Formula	Symmetry	Theory	Heat of formation [eV per atom]
Bi<sub>2</sub>Mn(TeO<sub>6</sub>)(SeO<sub>4</sub>)<sub>2</sub>	P-31c	r2SCAN+rVV10	-1.14
LaHg2Ga3	Cmcm	r2SCAN	-0.39